DFT results

formula; system; functional; remark; result
Ti-doped monoclinic ZrO2 (P21/c) with 6.25% of cation sites substituted; epitaxially strained to the (111) plane of the polar phase at 0% biaxial strain, in its own lowest-energy orientation, single Zr30Ti2O64 SQS; r²SCAN+rVV10; the monoclinic phase is strongly distorted; "density 5.672 g/cm³; effective polar phonon frequency 290 cm-1"
Hf0.5Zr0.5O2:Sc (Pca2₁, 6.25% cation-site substitution, 1.56% of O sites vacant for charge balance); film orientation (001), 0% biaxial strain, Hf15Zr15Sc2O63 simulation cell, one quasi-random structure; r²SCAN+rVV10; -; "density 7.966 g/cm³; effective polar phonon frequency 309 cm-1"
charge-compensated Ba-doped tetragonal ZrO2 (P42/nmc) with Ba on 3.12% of cation sites and vacancies on 1.56% of O sites; zero pressure, one Zr31BaO63 SQS; r²SCAN+rVV10; -; density 6.060 g/cm³
GaN (wurtzite), Dy content 8.33% of cation sites; zero pressure, one Ga44Dy4N48 SQS; r²SCAN+rVV10; -; "density 6.444 g/cm³; effective polar phonon frequency (perpendicular to c) 536 cm-1; effective polar phonon frequency (along c) 498 cm-1"
Ga-doped m-ZrO2 (P21/c), 12.5 cat% Ga, with 3.12% compensating O vacancies; epitaxially strained to the (001) plane of the polar phase at +2% biaxial strain, in its own lowest-energy orientation, single Zr28Ga4O62 SQS; r²SCAN+rVV10; -; "density 5.719 g/cm³; effective polar phonon frequency 330 cm-1"
monoclinic (P21/c) ZrO2 with Al on 12.5% of the cation sites and compensating vacancies on 3.12% of the O sites, with the dopants filling adjacent cation planes in turn, normal to the polar phase's b axis; stress-free, Zr28Al4O62 cell; r²SCAN+rVV10; the monoclinic phase is strongly distorted; "density 5.492 g/cm³; effective polar phonon frequency 351 cm-1"
Al0.67Sc0.33N (wurtzite), Ga content 8.33% of cation sites; film orientation (0001), -2% biaxial strain, Al28Sc16Ga4N48 simulation cell, one quasi-random structure; r²SCAN+rVV10; -; "density 3.682 g/cm³; effective polar phonon frequency (perpendicular to c) 621 cm-1; effective polar phonon frequency (along c) 531 cm-1"
solid Si4O4Cl8 (SMILES Cl[Si]1(Cl)O[Si](Cl)(Cl)O[Si](Cl)(Cl)O[Si](Cl)(Cl)O1); molecular crystal, space group P-1, Z = 1 in the primitive cell; rev-vdW-DF2; -; "density 2.087 g/cm³; lowest optical phonon wavenumber at Γ 36 cm-1"